Calculated properties

LDA gives a bilayer of WSSe (Se-W-S from the bottom) on MoSSe (Se-Mo-S from the bottom) in AbA CaC stacking (stacking listed bottom to top, anions in uppercase, layers strained to a common in-plane lattice constant) (remark: not checked against measurements) an energy relative to AbA BcB stacking of -12.02 meV per unit cell, an interlayer spacing between the facing atomic planes of 2.938 Å, an electrostatic potential step (vacuum above minus below) of -1178.2 mV, an interlayer shear mode of rigid layers of 22.2 cm-1 and an interlayer breathing mode of rigid layers of 31.6 cm-1.
LDA predicts that parallel-stacked bilayer MoSe₂ in AbA AbA registry (under -4% biaxial strain, stacking listed bottom to top, anions in uppercase) (remark: not checked against measurements) has an energy relative to AbA BcB stacking of 60.04 meV per unit cell and an interlayer spacing between the facing atomic planes of 3.822 Å.